## BaSb2Te4, sheet
r2SCAN results
average electron effective mass: 0.13 mₑ

## InB2N3 [P3m1], uniaxially strained by -2.4% along [0001]
PBEsol results
remark: doubtful: the gap is so narrow that the bands may be inverted
average electron effective mass: 0.38 mₑ